We ran PBEsol (partly with r2SCAN force constants) + T-matrix and Boltzmann transport on the $\mathrm{Sr_{Si}}$ defect in diamond cubic Si (1×10²⁰ defects per cm³ in the +1 charge state, 1 unpaired spin each, Sr displaced from the lattice site, without phonon-carrier scattering) (remark: the same calculation in r2SCAN missed its lab check on dopants that give free carriers; leaves out scattering by the defect's spin or reorientation; rough, as its spin state depends on the k-points; rough, as an atom is too loosely held to be harmonic; rough, as it relaxed to another structure than r2SCAN's; that move may be an artifact of one k-point; sensitive to a small gap between the defect's levels) and found that its ⟨τ$_{ph}$-def⁻¹⟩ at 1 THz is 260 ns⁻¹, its ⟨τ$_{ph}$-def⁻¹⟩ at 1.5 THz is 9.9 ns⁻¹, its ⟨τ$_{ph}$-def⁻¹⟩ at 2 THz is 170 ns⁻¹, its ⟨τ$_{ph}$-def⁻¹⟩ at 3 THz is 240 ns⁻¹, its ⟨τ$_{ph}$-def⁻¹⟩ at 4 THz is 220 ns⁻¹ and its ⟨τ$_{ph}$-def⁻¹⟩ at 6 THz is 200 ns⁻¹.